DFT results

Compound	Case	Theory	Remark	Log10 of the net rate per site in s⁻¹, ignoring competing reactions (150 °C)	Log10 of the net rate per site in s⁻¹, ignoring competing reactions (250 °C)	Log10 of the net rate per site in s⁻¹, ignoring competing reactions (350 °C)
amorphous SiO₂ with 4.1 OH/nm²	reaction [C2H3O2]* + CoCp2 → C5H5* + [C2H3O2]Co(C5H5) (CoCp2 = bis(cyclopentadienyl)cobalt) at a full inhibitor layer of acetic acid (bound by AcOH + OH* → C2H3O2* + H2O; 3.4 per nm²), less one molecule per cell,, 1.45 nm² supercell, gas pressure 10 Pa	transition-state theory on r2SCAN+rVV10	not checked against measurements; a higher saddle may lie on the way; from a constrained structure, not a true saddle; one patch of a glass that a learned potential made; the slab has a lower form; with estimated vibrations	-19.8	-16.3	-13.8